First-principles data

With DFT-r2SCAN, we obtain for Mn5GeB2 [I4/mcm] a V/N of 10.7 A^3/atom.
Calculations on the Ni-Ru-Ga compound NiRu3Ga4 [Pmmm] with r2SCAN+rVV10 yield a V/N of 13.0 A^3/atom.